DFT results

Calculations on a polar o-phase (Pca21) Hf₀.₅Zr₀.₅O₂ (101) film with 8 layers of metal ions and vacuum on both sides (polar c axis, alternating Hf and Zr planes, 1×2 supercell, 1 F⁻ adsorbed on the positive surface and 1 O replaced by F on the negative surface per 74 Å² cell) with r2SCAN+rVV10 (remark: not checked against measurements; includes the effect of the field from its faces' net charge) yield a slab excess energy over the bulk crystal and isolated HF and H₂O at 0 K, divided by the combined area of both faces of 1.687 J/m^2, a relative energy ΔE with the bulk m-phase (P21/c) and isolated HF and H₂O at 0 K as reference states of 523.2 meV per cation and an energy change relative to the clean slab per surface charge pair added, with HF uptake and H₂O release (negative if favourable) of -4.775 eV.
Calculations on a C atom (bonded to 2 H, C and S) of intact adsorbed EtSH on bare InP(110) (coverage 0.68 per nm²) with PBEsol ΔSCF on r2SCAN+rVV10 geometries (remark: not checked against measurements) yield a core-level C 1s binding-energy shift (relative to C bonded to 2 H, C and S in gaseous EtSH) of -0.88 eV.
Calculations on O vacancy in a-In₂O₃ (model 7 (180 atoms/cell)) with r2SCAN (remark: a learned potential made the glass; not checked against measurements; corrected for the glass's own relaxation) yield a macroscopic migration barrier, highest saddle on the easiest long-range path minus deepest-site energy, q = +2 of 1.59 eV.
With optB88-vdW//rev-vdW-DF2, we obtain for AlH2(hfac) adsorbed on Cu(111) (hfac: hexafluoroacetylacetonate) (remark: the same calculation in rev-vdW-DF2 missed its lab check on binding energies; a bond is so stretched that an adsorbate may be little more than its pieces) a harmonic Gibbs free energy of adsorption at 10 Pa and 200 °C of -0.01 eV, a harmonic Gibbs free energy of adsorption at 10 Pa and 300 °C of 0.28 eV and a harmonic Gibbs free energy of adsorption at 10 Pa and 400 °C of 0.56 eV.
Calculations on the elementary step HF_ad → F_ad + H_ad on the Ru(0001) surface in the presence of 3.9 coadsorbed CO per nm² (1.02 nm² surface supercell) with rev-vdW-DF2 (remark: not checked against measurements) yield an energy change of the surface reaction, each species adsorbed on its own of -0.56 eV.
Calculations on In(NMe2)3 adsorbed on amorphous InGaZnO4 with 6.9 OH per nm² (not dissociated, surface concentration 0.86E14 cm-2) with rev-vdW-DF2//r2SCAN+rVV10 (remark: not checked against measurements; one small patch, and a learned potential made the glass; counts from the monomer, though the vapour can be largely dimers; the surface is metastable, as it has a lower form) yield an E_ads (negative for stable adsorption) of -2.82 eV.
With transition-state theory on rev-vdW-DF2//r2SCAN+rVV10, we obtain for NH3 adsorbed on a full inhibitor layer of acetic acid (bound by AcOH → C2H3O2* + ½ H2; 7.4 per nm²) on W (110), bare (1.48 nm² surface unit cell) (remark: r2SCAN+rVV10 missed its lab check on layers' densities and losses) a kB T² d ln k_des/dT for molecular desorption at 250 °C of 0.05 eV, a log10 of the molecular desorption rate constant in s⁻¹ at 150 °C of 12.8, a log10 of the molecular desorption rate constant in s⁻¹ at 250 °C of 12.9, a log10 of the molecular desorption rate constant in s⁻¹ at 350 °C of 13.0 and a log10 of the molecular desorption rate constant in s⁻¹ at 450 °C of 13.0.
Calculations on the •Ge≡Ge3 defect near the GeO₂/Ge(001) interface (d_int = 0.8 Å (in Ge, from interface #1)) with HISS (remark: one site in one model; one charge is only metastable; the same calculation in HSE06 failed its lab check on Si and SiC) yield a thermodynamic transition level ε(+1/0) relative to the Ge valence band maximum of -0.30 eV.
With ωB97M-V/SMD//B3LYP-D4 with no outer waters, we obtain for the aqueous [Ru(HO₂)₂(H₂O)₄]⁺ ion (octahedral, doublet, ligand bound by 2 O, protonated at O ×2; ligand, in any protonation state: peroxide) a Wiberg index of the ruthenium–oxygen bond to the ligand of 0.72, a min. Ru–O(aqua) Wiberg bond order (WBO) of 0.25 and a highest WBI among the Ru–H2O bonds of 0.31.
With ωB97M-V/SMD//B3LYP-D4 with 12 explicit outer waters, we obtain for the reaction [Ni(C₂H₃O₂)(H₂O)₅]⁺ + C₂H₃O₂⁻ ⇌ [Ni(C₂H₃O₂)₂(H₂O)₃] + 2 H₂O in aqueous solution (ligand, in any protonation state: acetate) (remark: this method missed its lab check; the method's mean absolute error on like measurements is 1.8 log units) a log10 of the stability constant at 25 °C of 0.2 and a standard free energy of reaction (ΔG°_r, 25 °C) of -0.9 kJ/mol.
Calculations on polar orthorhombic (Pca21) ZrO₂ with Mg on 3.12% of the cation sites and compensating vacancies on 1.56% of the O sites (single-domain (001) epitaxial film at 0% in-plane biaxial strain, single Zr₃₁MgO₆₃ SQS, 1 ∥ long axis, 3 ∥ polarization defined relative to the fluorite phase) with r2SCAN+rVV10 (remark: not checked against measurements) yield an elastic stiffness constant C11 of 357 GPa, an elastic stiffness constant C22 of 375 GPa, an elastic stiffness constant C33 of 374 GPa, an elastic stiffness constant C23 of 124 GPa, an elastic stiffness constant C13 of 107 GPa and an elastic stiffness constant C12 of 139 GPa.
With ωB97M-V//ωB97X-D3(BJ), we obtain for gaseous GeH2(OiPr) (name: dihydrido(isopropoxo)germanium) (remark: not checked against measurements) an AEA of 1.86 eV.
Calculations on an O atom (bonded to 1 In and 3 Zn; 2.89 Å from the defect) at interstitial H (charge +1; as a hydroxyl; nearest metals In at 2.6 Å, In at 2.7 Å, Zn at 2.7 Å, Zn at 2.8 Å and Zn at 3.0 Å) in amorphous In-Ga-Zn-O (In:Ga:Zn = 2:1:2) with LAK on r2SCAN geometries (remark: such values missed their lab check; a learned potential made the glass) yield a ¹⁷O QCC (C_Q) of 1.34 MHz.
Calculations on antipolar orthorhombic (Pbca) Hf0.5Zr0.5O2 with C on 3.12% of the cation sites (stress-free, one quasi-random Zr16Hf15CO64 cell) with r2SCAN (remark: not checked against measurements) yield a shortest lattice parameter of the pseudocubic cell of 5.036 Å, an intermediate-length cell edge in the pseudocubic setting of 5.086 Å and a longest pseudocubic lattice constant of 5.248 Å.
Calculations on the reaction [C2H5O]* + Ru(tmm)(CO)3 → [C2H5O]Ru(tmm)(CO)2* + CO (Ru(tmm)(CO)3 = tricarbonyl(trimethylenemethane)ruthenium) at a full inhibitor layer of ethanol (bound by EtOH → C2H5O* + ½ H2; 5.9 per nm²), less one molecule per cell, on bare Mo(110) (1.54 nm² cell, gas at 10 Pa) with transition-state theory on r2SCAN+rVV10 (remark: not checked against measurements; a lower path may exist; from a constrained structure, not a true saddle; the reference layer relaxed to a lower form; the top may be a constrained point on the way into the layer; with estimated vibrations) yield a log10 of the frequency factor for reaction of the adsorbed molecule in s⁻¹ at 250 °C of 13.5 and a log10 of the rate constant from the adsorbed state in s⁻¹ at 250 °C of 3.9.
With r2SCAN, we obtain for a S substitutional on O (SO) in alpha-Al₂O₃ (spin state with total moment 1 μB for defect charge +3 and 0 μB for defect charge +2, metastable form of the defect at charge +3) (remark: one charge is never the lowest (negative U); one charge would lose its carrier to a band; such values missed their lab check) an energy of the effective phonon mode at charge +3, 1D configuration coordinate for the +3/+2 transition of 35 meV, a Franck–Condon shift dFC in charge state +2, from the geometry of charge state +3 of 1.56 eV, a Huang–Rhys factor for lattice relaxation after the charge-state change +3 → +2, evaluated in charge state +2 of 30, an energy of the effective phonon mode at charge +2, 1D configuration coordinate for the +3/+2 transition of 44 meV and a 0 K emission peak width (FWHM) for capture of a CBM electron by the +3 charge state of 0.77 eV.